formula, symmetry, functional, result
Ca2(PF6)2ClF, P-1, DFT-r2SCAN, ρ 2.94 g/cm3; decomposition energy (negative if stable) 5 meV per atom; E_coh 4.48 eV atom⁻¹
LaScSi, P4/nmm, DFT-r2SCAN, ρ 4.59 g/cm3; E_coh 4.91 eV atom⁻¹; density of states at the Fermi level 0.595 per eV per atom
Cs2Mg2(SO4)3, P213, DFT-r2SCAN, ρ 3.83 g/cm3; decomposition energy (negative if stable) -18 meV per atom; E_coh 4.60 eV atom⁻¹
CdZn3Se4, P-43m, DFT-r2SCAN, ρ 5.36 g/cm3; decomposition energy (negative if stable) 14 meV per atom; E_coh 2.76 eV atom⁻¹